1. BaZnF4 (barium zinc fluoride) (I4/mcm): PBE formation energy -3.04 eV/atom
2. MnSi (manganese silicide) (Pm-3m): PBE formation energy -0.31 eV/atom [expt.: MnSi (P213): formation enthalpy = -0.305 eV/atom (298 K)]
3. Y3Mg2N4Cl (R-3m): r²SCAN formation energy -1.68 eV/atom
4. Cl6 K1 Mn2 (I-42m): r²SCAN+U+rVV10 formation energy -1.57 eV/atom
5. Cl6 Na1 Rb2 Y1 (Fm-3m): r²SCAN+rVV10 formation energy -2.48 eV/atom
6. Cu2 Gd1 Lu1 Se4 (P21/m): r²SCAN+rVV10 formation energy -1.37 eV/atom
7. L12 VPd3: r²SCAN formation energy -0.28 eV/atom
8. NbTc2Al (Fm-3m): r²SCAN formation energy -0.41 eV/atom
9. Ag3Au2In5Se10 (C2): r²SCAN+rVV10 formation energy -0.44 eV/atom
10. Ba2 Br1 Li1 O2 (I4/mmm): r²SCAN+rVV10 formation energy -2.51 eV/atom
11. Cs5 Fe4 S9 (Immm): r²SCAN formation energy -1.02 eV/atom
12. Sr2Mn2NiAs3 (P63/mmc): r²SCAN formation energy -0.90 eV/atom
13. Cr1 I6 Mn2 (P21/c): r²SCAN+U+rVV10 formation energy -0.73 eV/atom
14. H6 Li2 Si1 (P-31m): HSE06 formation energy -0.11 eV/atom
15. SrMnO3 (Pm-3m): r²SCAN+U+rVV10 formation energy -2.54 eV/atom
16. Cs2AgGaF6 (R-3m): r²SCAN formation energy -2.69 eV/atom
17. Mn1 Sn1 Zr1 (P4/nmm): r²SCAN formation energy -0.40 eV/atom
18. Na1 Sb1 Se1 Te1 (R3m): HSE06+D3 formation energy -0.61 eV/atom
19. Bi3 Ca1 Li5 Yb1 (I4mm): r²SCAN+rVV10 formation energy -0.79 eV/atom
20. NaLi2P (Pmmn): r²SCAN formation energy -0.66 eV/atom
21. HTT La2NiO4: r²SCAN+U formation energy -3.03 eV/atom
22. cinnabar HgTe (P3121): r²SCAN+rVV10 formation energy -0.15 eV/atom [expt.: HgTe (cubic, F-43m): formation enthalpy = -32.2 kJ/mol (298 K)]
23. Cd1 F6 Mo1 Na1 (P321): r²SCAN+U formation energy -2.76 eV/atom
24. V2TeI2 (P63/mmc): r²SCAN formation energy -0.77 eV/atom
25. YSnSe2Cl (Pnma), no spin: PBE formation energy -1.42 eV/atom
26. Cu3 Li1 Se3 (Pmmn): r²SCAN+rVV10 formation energy -0.40 eV/atom
27. MgFeTi2O6 (R3): PBE formation energy -2.56 eV/atom
28. LuAsOBr (P-3m1): r²SCAN formation energy -2.36 eV/atom
29. delta-Ni5Ga3: r²SCAN formation energy -0.36 eV/atom
30. F6 Na1 Rh1 (I-4m2): r²SCAN formation energy -1.94 eV/atom
31. Br1 Ir1 Te1 (Pnma): optB86b-vdW formation energy -0.09 eV/atom
32. F3 Li1 Mg1 (Im-3): r²SCAN formation energy -3.50 eV/atom